{"compound": "CH3CCHCCH2 adsorbed on the Al/Rh termination of RhAl(110)", "method": "rev-vdW-DF2", "remark": "this method missed its lab check", "ΔE_form (ref. CH4(g) and H2(g)) [eV]": 4.95}
{"compound": "adsorbed SiHOC(CH3)(CHC(CH3)(O)) on Mo(321)", "method": "rev-vdW-DF2", "remark": "this method missed its lab check", "ΔE_f [CH4(g)/H2O(g)/SiH4(g)/H2(g) reference] [eV]": 0.66}